DFT results

r²SCAN run on RaCuP2O7 (P-1) finished: sizes of spin moments (with spin-orbit coupling, Cu) = 0.71 μB
r²SCAN run on Rh2PdSn (I4/mmm) finished: sizes of spin moments (with spin-orbit coupling, Rh) = 0.19 μB, sizes of spin moments (with spin-orbit coupling, Pd) = 0.15 μB, net spin moment (with spin-orbit coupling) = 0.50 μB per formula unit
r2SCAN+U+rVV10 run on TlWH2Cl8 (P-1) finished: sizes of spin moments (with spin-orbit coupling, W) = 0.61 μB, net spin moment (with spin-orbit coupling) = 0.97 μB per formula unit
r²SCAN run on TiWCr (I4mm) finished: sizes of spin moments (with spin-orbit coupling, Cr) = 0.29 μB, net spin moment (with spin-orbit coupling) = 0.18 μB per formula unit
r2SCAN+rVV10 run on Cs2Np2S5 (Cmce) finished: sizes of spin moments (with spin-orbit coupling, Np) = 2.79 μB, net spin moment (with spin-orbit coupling) = 5.74 μB per formula unit
r²SCAN run on CsHgF6 (C2/m) finished: sizes of spin moments (with spin-orbit coupling, Hg) = 0.24 μB
r2SCAN+U+rVV10 run on Na2TlMnI6 (R3) finished: sizes of spin moments (with spin-orbit coupling, Tl) = 0.16 μB, sizes of spin moments (with spin-orbit coupling, Mn) = 4.56 μB, net spin moment (with spin-orbit coupling) = 4.12 μB per formula unit
r2SCAN+U run on Na2PbNpCl8 (P2/m) finished: sizes of spin moments (with spin-orbit coupling, Np) = 2.73 μB, net spin moment (with spin-orbit coupling) = 2.87 μB per formula unit
r²SCAN run on Y2Sn (P-62m) finished: sizes of spin moments (with spin-orbit coupling, Y) = 0.45 μB, net spin moment (with spin-orbit coupling) = 1.96 μB per formula unit
r²SCAN run on V6Cr5Ir (Immm) finished: sizes of spin moments (with spin-orbit coupling, V) = 1.01 μB, sizes of spin moments (with spin-orbit coupling, Ir) = 0.24 μB, net spin moment (with spin-orbit coupling) = 1.99 μB per formula unit
r2SCAN+U run on CdPuF6 (R-3m) finished: sizes of spin moments (with spin-orbit coupling, Pu) = 3.34 μB, net spin moment (with spin-orbit coupling) = 3.84 μB per formula unit
r²SCAN run on CoNiRhPt (I-4m2) finished: sizes of spin moments (with spin-orbit coupling, Co) = 2.28 μB, sizes of spin moments (with spin-orbit coupling, Ni) = 0.96 μB, sizes of spin moments (with spin-orbit coupling, Rh) = 0.93 μB, sizes of spin moments (with spin-orbit coupling, Pt) = 0.46 μB, net spin moment (with spin-orbit coupling) = 4.41 μB per formula unit